DFT results

crystal  symmetry  case  functional  remark  highest-frequency Γ mode without LO–TO splitting [cm-1]
Ti3Sn2S5Se5  P3m1  at 6 GPa  r²SCAN+D3(BJ)  without LO-TO splitting  380
AgBSe2  Cc  at 4 GPa  HSE06  without LO-TO splitting  845